With r²SCAN+rVV10, we obtain for single Co atom on bicrystalline freestanding monolayer h-BN, 21.8° tilt boundary, 5-7 ring structure with B-B bonds (transition state for permeation through the layer) a z coordinate relative to the sheet's mid-plane of 0.29 Å, a q_Bader(Co) of 0.35 e, a μ_Co (Hirshfeld) of 1.02 μ_B, a N↑ − N↓ of 1 μ_B, a nearest-neighbor Co–N distance of 1.74 Å and a nearest-neighbor Co–B distance of 1.81 Å.
With LAK on r²SCAN geometries, we obtain for an O atom (bonded to 3 In; 3.92 Å from the defect) at an O vacancy (charge +2; the missing O was bonded to 3 In; nearest metals In at 2.6 Å, In at 2.6 Å, In at 2.7 Å, In at 3.1 Å and In at 3.5 Å) in amorphous In-Ga-Zn oxide (In:Ga:Zn = 3:1:1) (remark: such values missed their lab check; a learned potential made the glass) a ¹⁷O quadrupole coupling C_Q (eQV_zz/h) of 5.56 MHz.
With ωB97M-V//ωB97X-D3(BJ), we obtain for the gas-phase dissociative electron attachment e⁻ + ZnPh2 → ZnPh⁻ + Ph (remark: not checked against measurements) a 0 K thermochemical threshold energy of 2.40 eV.
Calculations on Si-O bond breaking by H2O, with assistance from H₂SO₄, in the water-solvated Si(OH)₃-OSi(OH)₃ cluster model of SiO₂ (3 additional explicit water molecules, 1 M preassociated etchant, associative pathway) with LC-ωPBE-D3(BJ)/SMD//B3LYP-D4 (remark: this method missed its lab check; the change with temperature is unreliable) yield a log10 of the Eyring rate constant per bond (s⁻¹) at 80 °C and 1 M preassociated etchant of 0.2 and a log10 of the Eyring rate constant per bond (s⁻¹) at 160 °C and 1 M preassociated etchant of 0.6.